Calculated properties

ωB97X-D3(BJ) predicts that the gas-phase silylation TiCl4 + Si2Cl6 → Ti(SiCl3)Cl3 + SiCl4 has an entropy of activation at 298 K and 1 bar (singlet pathway, from separated reactants) of -187.0 J/(mol K) and a ΔZPE‡ (singlet, relative to separated reactants) of 1.6 kJ/mol.

ωB97X-D3(BJ) predicts that the gas-phase abstraction Ru(EtCp)(dmpd) + H → Ru(cyclo[C(CH2CH2)CHCHCHCH])(dmpd) + H2 (dmpd: 2,4-dimethylpentadienyl) has an entropy of activation at 298 K with respect to the free reactants (doublet channel, 1 bar standard state) of -97.3 J/(mol K) and a ΔZPVE from the separated reactants to the doublet TS of -6.9 kJ/mol.

ωB97X-D3(BJ) gives the reaction of NiCl$_{2}$ with HCOOH to form Ni(HCOO)Cl and HCl in the gas phase an entropy of activation at 298 K and 1 bar relative to the separated reactants on the triplet path of -146.7 J/(mol K) and a zero-point correction to the triplet barrier height measured from the separated reactants of -10.5 kJ/mol.

ωB97X-D3(BJ) predicts that the gas-phase reaction Ru(C2H5)Cp(CO) + Si(OH)2(OSiH3)2 → RuH(OSi(OH)(OSiH3)2)(C2H5)Cp(CO) (second reactant: a molecular model of a geminal silanol; surface modeled: silica) has an entropy of activation at 298 K and 1 bar (singlet pathway, from separated reactants) of -209.9 J/(mol K) and a ΔZPE‡ (singlet, relative to separated reactants) of -2.2 kJ/mol.

ωB97X-D3(BJ) predicts that the gas-phase ligand-exchange reaction MoO$_{2}$Cl$_{2}$ + Al(CH$_{3}$)$_{3}$ → MoO$_{2}$(CH$_{3}$)Cl + Al(CH$_{3}$)$_{2}$Cl has an entropy of activation at 298 K and 1 bar (singlet pathway, from separated reactants) of -184.5 J/(mol K) and a ΔZPE‡ (singlet, relative to separated reactants) of 5.9 kJ/mol.

ωB97X-D3(BJ) predicts that the gas-phase oxidative addition RhCl3 + HCl → RhHCl4 (remark: a ground state's spin is unsure) has an entropy of activation at 298 K and 1 bar relative to the separated reactants on the triplet path of -125.8 J/(mol K) and a zero-point correction to the triplet barrier height measured from the separated reactants of 1.0 kJ/mol.

ωB97X-D3(BJ) predicts that the gas-phase abstraction MoI4 + H → MoI3 + HI has an activation entropy at 298 K and 1 bar (from separated reactants, quartet path) of -79.4 J/(mol K) and a zero-point contribution to the activation enthalpy (from separated reactants, quartet path) of 12.0 kJ/mol.

ωB97X-D3(BJ) gives the gas-phase reaction SiCl(CH3)3 + SiF(OSiH3)3 → SiF(CH3)3 + SiCl(OSiH3)3 (second reactant: a molecular model of a fluoride; surface modeled: silica) an entropy of activation at 298 K and 1 bar (singlet pathway, from separated reactants) of -197.9 J/(mol K) and a ΔZPE‡ (singlet, relative to separated reactants) of 5.6 kJ/mol.

ωB97X-D3(BJ) gives the gas-phase silylation Co(CH2CHCH2)(CO)3 + SiH4 → Co(SiH3)(CO)3 + CH3CHCH2 an entropy of activation at 298 K and 1 bar (singlet pathway, from separated reactants) of -138.3 J/(mol K) and a ΔZPE‡ (singlet, relative to separated reactants) of 4.1 kJ/mol.

ωB97X-D3(BJ) predicts that the reaction SiH$_{3}$N(CH$_{3}$)$_{2}$(g) + SiH$_{4}$(g) → Si$_{2}$H$_{6}$(g) + HN(CH$_{3}$)$_{2}$(g) has an entropy of activation at 298 K and 1 bar (singlet pathway, from separated reactants) of -130.9 J/(mol K) and a ΔZPE‡ (singlet, relative to separated reactants) of 5.2 kJ/mol.

ωB97X-D3(BJ) (ωB97X-V for some structures) predicts that the gas-phase ligand-exchange reaction WOF$_{4}$ + Si$_{2}$H$_{6}$ → WH(O)F$_{3}$ + SiH$_{3}$SiH$_{2}$F has an entropy of activation at 298 K and 1 bar (singlet pathway, from separated reactants) of -153.2 J/(mol K) and a ΔZPE‡ (singlet, relative to separated reactants) of 5.3 kJ/mol.

ωB97X-D3(BJ) predicts that the formation of HfCl$_{3}$ and HCl from HfCl$_{4}$ and a free H atom via gas-phase abstraction has an entropy of activation at 298 K with respect to the free reactants (doublet channel, 1 bar standard state) of -69.0 J/(mol K) and a ΔZPVE from the separated reactants to the doublet TS of 13.6 kJ/mol.

ωB97X-D3(BJ) gives the gas-phase reaction HfCl4 + Si(OH)2(OSiH3)2 → Hf(OSi(OH)(OSiH3)2)Cl3 + HCl (second reactant: a molecular model of a geminal silanol; surface modeled: silica) (remark: another of the model's groups binds in the highest saddle, which may lie too low) an entropy of activation at 298 K and 1 bar (singlet pathway, from separated reactants) of -205.7 J/(mol K) and a ΔZPE‡ (singlet, relative to separated reactants) of -5.6 kJ/mol.

ωB97X-D3(BJ) predicts that the reaction WO$_{2}$Cl$_{2}$(g) + SiH$_{4}$(g) → WO$_{2}$(SiH$_{3}$)Cl(g) + HCl(g) has an entropy of activation at 298 K and 1 bar (singlet pathway, from separated reactants) of -132.6 J/(mol K) and a ΔZPE‡ (singlet, relative to separated reactants) of -2.6 kJ/mol.

ωB97X-D3(BJ) predicts that the gas-phase reaction Al(CH3CH(CH3)O)(CH3)2 + Si(OCH3)(OSiH3)3 → Al(CH3CH(CH3)O)(CH3O)(CH3) + Si(CH3)(OSiH3)3 (second reactant: a molecular model of a methoxy group; surface modeled: silica) has an entropy of activation at 298 K and 1 bar (singlet pathway, from separated reactants) of -280.8 J/(mol K) and a ΔZPE‡ (singlet, relative to separated reactants) of 12.4 kJ/mol.

ωB97X-D3(BJ) predicts that the reaction of Ir(CH$_{2}$CHCH$_{2}$)(CO)$_{3}$ with HCl to form IrCl(CO)$_{3}$ and CH$_{3}$CHCH$_{2}$ in the gas phase has an entropy of activation at 298 K and 1 bar (singlet pathway, from separated reactants) of -139.6 J/(mol K) and a ΔZPE‡ (singlet, relative to separated reactants) of -2.1 kJ/mol.

ωB97X-D3(BJ) predicts that the gas-phase ligand-exchange reaction SiCl(CH$_{3}$)$_{3}$ + AlH$_{3}$ → SiHCl(CH$_{3}$)$_{2}$ + AlH$_{2}$(CH$_{3}$) has an entropy of activation at 298 K and 1 bar (singlet pathway, from separated reactants) of -152.1 J/(mol K) and a ΔZPE‡ (singlet, relative to separated reactants) of 13.5 kJ/mol.

ωB97X-D3(BJ) gives the gas-phase protolysis Rh(C2H4)2Cp + CH3OH → Rh(C2H4)2(CH3O) + CpH an entropy of activation at 298 K and 1 bar (singlet pathway, from separated reactants) of -184.3 J/(mol K) and a ΔZPE‡ (singlet, relative to separated reactants) of -5.1 kJ/mol.

ωB97X-D3(BJ) predicts that the formation of SiH$_{2}$I and HI from SiH$_{2}$I$_{2}$ and a free H atom via gas-phase abstraction has an entropy of activation at 298 K with respect to the free reactants (doublet channel, 1 bar standard state) of -85.0 J/(mol K) and a ΔZPVE from the separated reactants to the doublet TS of 3.4 kJ/mol.

ωB97X-D3(BJ) predicts that the gas-phase oxidative addition Pt(CH3)2(cod) + SiH2Cl2 → PtH(SiHCl2)(CH3)2(cod) (cod: 1,5-cyclooctadiene) has an entropy of activation at 298 K and 1 bar (singlet pathway, from separated reactants) of -191.4 J/(mol K) and a ΔZPE‡ (singlet, relative to separated reactants) of 6.4 kJ/mol.

ωB97X-D3(BJ) predicts that the gas-phase reaction Ru(dmpd)2 + Si(NH2)4 → Ru(NHSi(NH2)3)(dmpd) + Hdmpd (second reactant: a molecular model of an amino group; surface modeled: silicon nitride; Hdmpd: 2,4-dimethyl-1,3-pentadiene, dmpd: 2,4-dimethylpentadienyl) has an entropy of activation at 298 K and 1 bar (singlet pathway, from separated reactants) of -181.9 J/(mol K) and a ΔZPE‡ (singlet, relative to separated reactants) of -7.1 kJ/mol.

ωB97X-D3(BJ) predicts that the gas-phase reaction HfCl4 + Si(OH)(OSiH3)3 → Hf(OSi(OSiH3)3)Cl3 + HCl (second reactant: a molecular model of a lone silanol; surface modeled: silica) (remark: another of the model's groups binds in the highest saddle, which may lie too low) has an entropy of activation at 298 K and 1 bar (singlet pathway, from separated reactants) of -222.5 J/(mol K) and a ΔZPE‡ (singlet, relative to separated reactants) of -4.7 kJ/mol.

ωB97X-D3(BJ) gives the gas-phase protolysis CoCp(CO)2 + N2H4 → Co(NH2NH)(CO)2 + CpH an entropy of activation at 298 K and 1 bar (singlet pathway, from separated reactants) of -163.4 J/(mol K) and a ΔZPE‡ (singlet, relative to separated reactants) of -11.8 kJ/mol.

ωB97X-D3(BJ) gives the gas-phase protolysis IrCp(CO)2 + HCl → IrCl(CO)2 + CpH an entropy of activation at 298 K and 1 bar (singlet pathway, from separated reactants) of -141.1 J/(mol K) and a ΔZPE‡ (singlet, relative to separated reactants) of -2.9 kJ/mol.